Calculated properties

According to DFT-PBEsol, Ti7Pd9Sb9 [#5] has a spin polarization P of the electric current (P < 0 for minority spin) of 0.00 %.

According to r²SCAN+rVV10, Mg2Pd2GeTe [P-4m2] has an energy width ΔE of the transparent range above the lowest plasmon resonance of 0.00 eV, a width of the photon-energy interval showing hyperbolic behaviour of 0.00 eV, a metric chroma (C*) of 30, a perceptual lightness L* of 60, an a* (+ red, − green) of 30 and a CIE 1976 colour parameter b* of 0.0.

At the DFT-r2SCAN level, YCuGaSi [Cmcm] shows a volume of 17.4 Å^3/atom.

At the G0W0 from r²SCAN level, (Se4)(SO3F)2 [#2] shows a calculated difference between the direct and fundamental G0W0 band gaps without excitonic effects of 0.00 eV.